formula; functional; remark; adatom–surface-atom exchange energy [eV]
individual tungsten atom adsorbed on the (100) surface of copper under an equibiaxial compressive strain of 1.5%; r2SCAN+rVV10; functionals disagree on its spin; -1.319
single Ru adatom on Ru(0001) with a 3:1 Ru:Bi mixed surface layer; DFT-PBEsol; "the clean slab's structure differs between functionals; the added element's arrangement is assumed"; -2.685
isolated Co adatom on Mo(110) whose top layer contains Ni at a fraction of 1/4; r2SCAN+rVV10; the added element's arrangement is assumed; -0.095
a single Ru adatom on Ta(110) with Sb in a quarter of its top layer; r2SCAN+rVV10; "probably depends on the cell's size; the added element's arrangement is assumed"; -1.639
a single Cu adatom on W(110) with Sb in a quarter of its top layer; r2SCAN+rVV10; the added element's arrangement is assumed; -1.308